Simulation summary

Task: estimate the r²SCAN with spin–orbit coupling result for electrons in HgAl2Se4 (space group Fd-3m).
Answer: 900 K Seebeck coefficient when doped to 1e+18 carriers per cubic centimeter -312 μV K⁻¹ and 900 K Seebeck coefficient when doped to 1e+19 carriers per cubic centimeter -152 μV K⁻¹